* ilmenite-type LiNbO3 [R-3], Si substituting for O, 1 in 24: DD-PBE0 calculated widest gap near the Fermi level 2.774 eV, calculated gap between filled and empty levels 2.441 eV [experimental value: undoped LiNbO3 (R3c): optical gap = 3.8 eV (optical absorption)]
* TiMoSe₄, As substituting for Se (next to 1 Mo and 2 Ti) in a sheet, 6.25% As-doped: r2SCAN density of states within about 0.4 eV of the Fermi level 0.503 states/eV per atom
* Ti₄Ru [P-1]: WC density of states within about 0.4 eV of the Fermi level 1.267 states/eV per atom
* SrTe₂ [Pnma], neutral vacancy on the Sr sublattice, Sr-rich case, periodic cell with 24 atoms: PBEsol formation energy 4.8 eV
* InGaAl₂N₄ [Amm2], neutral vacancy on the Ga sublattice, relative to the pure elements, supercell of 32 atoms: PBEsol formation energy 7.2 eV
* Nb₂WCo₉ [R3m], neutral vacancy on the Co sublattice (site 3 of 3), 36 atoms per supercell: r2SCAN mean outward shift of the defect site's first shell of neighbours -0.019 Å, largest shift of a host atom 0.118 Å
* TiBr₂ (titanium(II) bromide) [C2/m], nanosheet, layer number N = 1: r2SCAN+rVV10+SOC electron affinity 4.2 eV
* NbIr₄Al₅ [P4/mmm], Sn substituting for Al (site 3 of 3), substitution level 1/20: r2SCAN substitution energy 3.3 eV
* tetragonal rutile vanadium(IV) oxide, Se substituting for O, 25% Se-doped: rMGGAC (remark: doubtful: the run may have ended in a false, metastable or unconverged electronic or spin state) density of states within about 0.4 eV of the Fermi level 0.449 states/eV per atom, spin polarisation near the Fermi level 80.24 %, net spin moment of the cell 2.394 μB, largest spin moment on one atom 1.486 μB
* Sc₄Au₃Ge (10-10) [R-3m], 5.5-Å-thick slab: LDA work function 3.4 eV
* Co3NiS8 [C2/m]: r2SCAN (remark: doubtful: it includes the strain energy of another functional's geometry) formation energy -0.4 eV per atom
* Ba₃Zn₄Ge₂ [C2/m], neutral vacancy on the Ge sublattice, relative to the pure elements, supercell of 27 atoms: r2SCAN formation energy 1.9 eV
* VSn₂O₆ [C2/m]: LDA (remark: doubtful: it includes the strain energy of another functional's geometry) formation energy -2.0 eV per atom
* HfIrSn [Pnma]: PBEsol calculated band gap 0.0 eV
* Pt5PbP [P4/mmm]: HSE06 calculated band gap 0.0 eV
* Fe2TlSnO6 [R3], As substituting for Sn, 1 in 4: vdW-DF (remark: doubtful: it includes the strain energy of another functional's geometry) substitution energy 2.3 eV